Calculated properties

Compound & Case & Method & Remark & ΔBE(In 3d) relative to the In mean in the defect-free film [eV] \\
\hline
low-density a-InGaZnO4 (ρ = 5.53 g/cm³) & In atom (with a share of the trapped electrons; neighbours O at 2.11, 2.25 and 2.32 Å; nearest metal Ga at 3.12 Å; 3.23 Å from the defect) at interstitial H (charge -1; as a hydroxyl; nearest metals Ga at 2.3 Å, Ga at 2.4 Å, Ga at 3.0 Å, Ga at 3.0 Å and Ga at 3.1 Å) & LAK ΔSCF on r2SCAN geometries & not checked against measurements; a learned potential made the glass; metals trap two of the electrons, and in HSE06 such forms are almost never as stable as charge +1; includes a lasting rearrangement of the glass; without the cell's charged background, about 0.2 eV higher per unit of positive charge & -0.36 \\